Calculated properties

## Zr2Si3 (space group I-4m2), (001) face
r2SCAN results
surface energy: 1.8 J/m2

## Sc3Os3Ge2B (space group P-6), (20-21) face
r2SCAN results
surface energy: 2.0 J/m2

## Gd2Ge2O7 (space group P1), (102) face
r2SCAN results
remark: perhaps lowered by a distortion
surface energy: 1.1 J/m2

## Mg5Pd5Sb (space group R3m), (0001) surface
r2SCAN+rVV10 results
surface energy: 0.8 J/m2

## LiCoBeSi (space group F-43m), (111) face, no spin
r2SCAN results
surface energy: 1.2 J/m2

## Nb2Ni (space group Fmmm), (111) surface, no spin
r2SCAN results
surface energy: 2.6 J/m2

## TiSi39C40 (space group Pm), (100) surface
r2SCAN results
surface energy: 3.4 J/m2

## Ba2MgTaO6 (space group Fm-3m), (311) surface, another cut
r2SCAN results
surface energy: 1.2 J/m2